First-principles data

formula; symmetry; theory; remark; energy of formation [eV per atom]
La3ZnIn2; P4/mmm; WC; -; -0.4
CoCuSn4; R-3m, #166; r2SCAN; -; 0.1
Al5PRu6; Immm, #71; HSE06; doubtful: it includes the strain energy of another functional's geometry; -0.9
MgPt4Zn2Ge; P4/mmm; vdW-DF-cx; doubtful: it includes the strain energy of another functional's geometry; -0.5
BiClSe; Pnma, #62; r2SCAN+D3(BJ); -; -0.8
Au2CsF7; C2/c, #15; PET-MAD-S 1.6 (machine-learned potential); -; -1.7
Pb3SnTi12; Imm2, #44; r2SCAN; -; -0.2
TaW2B4; Immm; SevenNet-l3i5 (machine-learned potential); -; -0.5
B2Fe5; Cmmm, #65; HSE06; doubtful: it includes the strain energy of another functional's geometry; -0.1
BiNi2S; Pmma, #51; rev-vdW-DF2; -; -0.3
FN2Sr2; C2/c, #15; PET-MAD-S 1.6 (machine-learned potential); -; -1.7
GeLa3RhSnZn3; P-6, #174; r2SCAN; -; -0.7
Pb4S5Se2Sn4Te; Pm, #6; LDA; doubtful: it includes the strain energy of another functional's geometry; -0.5
Al3Cu2Ni3; P-1, #2; PET-OMat-S (machine-learned potential); -; -0.4
La2LuO6Y; R3, #146; MACE-MPA-0 (machine-learned potential); -; -3.6
CuSc5Zn4; P4/mmm, #123; optPBE-vdW; doubtful: it includes the strain energy of another functional's geometry; -0.4